DFT results

[LAK ΔSCF on r2SCAN geometries] low-density non-crystalline InGaZnO4 (mass density 4.75 g/cm³), metal with a share of the trapped electrons at interstitial H (charge -1; with two electrons trapped on metals) (remark: not checked against measurements; a learned potential made the glass; without the cell's charged background, about 0.2 eV higher per unit of positive charge; some sites may ionize in a larger cell; most sites include a lasting rearrangement of the glass; most sites are probably less stable than at charge +1): core-level Ga 2p binding-energy shift (relative to its element's mean in the defect-free film, mean over 5 sites where that is Ga) = -0.77 eV, core-level Ga 2p binding-energy shift (relative to its element's mean in the defect-free film, lowest of 5 sites where that is Ga) = -1.07 eV, core-level Ga 2p binding-energy shift (relative to its element's mean in the defect-free film, highest of 5 sites where that is Ga) = -0.55 eV
[r2SCAN ΔSCF] amorphous Ga2O3, Ga atom (with a share of the trapped electrons; neighbours O at 1.85, 1.90 and 1.90 Å; nearest metal Ga at 2.58 Å; 1.67 Å from the defect) at an O vacancy (charge 0; the missing O was bonded to 3 Ga; nearest metals Ga at 1.5 Å, Ga at 1.7 Å, Ga at 2.2 Å, Ga at 3.3 Å and Ga at 3.5 Å) (remark: not checked against measurements; a learned potential made the glass): core-level Ga 2p binding-energy shift (relative to its element's mean in the defect-free film) = -0.20 eV